[r2SCAN+rVV10] single Co adatom on Si(100)-(2×1):Cl (1 Cl per Si dimer atom) (remark: the saddle lies beneath the surface; functionals disagree on its spin): shortest distance to an Si atom at the transition state of the lowest-barrier hop = 2.17 Å, vertical distance above the clean surface's outermost atom at the saddle of the minimum-barrier hop = -2.89 Å, net Bader charge at the saddle point of the lowest-energy hopping path = -0.52 e, magnitude of the adatom's Hirshfeld magnetic moment (spin only) at the easiest hop's transition state = 1.00 μ_B